Simulation summary

According to SevenNet-l3i5 (machine-learned potential), Ge2 Hf1 O16 Si3 Sn2 (space group Pmm2) (remark: doubtful: the cell and its end members may not have kept one structure) has an E_mix (ref. SnGeSi2O8 and SnGeHf2O8, both Imm2) of 35.31 meV atom⁻¹.